Simulation summary

compound; functional; band offset VBM(KTa0.25Nb0.75O3) − VBM(LaGa0.25Sc0.75O3) [eV]; theoretical bandgap of KTa0.25Nb0.75O3 [eV]; theoretical bandgap of LaGa0.25Sc0.75O3 [eV]
KTa0.25Nb0.75O3/LaGa0.25Sc0.75O3 on LaGa0.25Sc0.75O3(001); a dielectric-dependent hybrid with spin–orbit coupling; 0.175; 2.980; 6.390